Calculated properties

r2SCAN gives an O atom (bonded to 1 In and 2 Ga; 3.91 Å from the defect) at an O vacancy holding one H (charge -1; as H on metal; the missing O was bonded to 1 In and 3 Zn; nearest metals Zn at 1.7 Å, In at 2.0 Å, Zn at 2.3 Å, Zn at 3.1 Å and Zn at 3.2 Å) in low-density a-InGaZnO4 (ρ = 4.75 g/cm³) (remark: not checked against measurements; a learned potential made the glass; it may ionize in a larger cell; metals trap two of the electrons, and in HSE06 such forms are almost never as stable as charge +1; without the cell's charged background, about 0.2 eV higher per unit of positive charge; with the core hole its sign may differ) an initial-state O 1s core-level shift (CLS) from the mean O binding energy in the defect-free film of -0.14 eV and an initial-state oxygen 1s core-electron binding energy minus that of the same atom without the defect of -0.30 eV.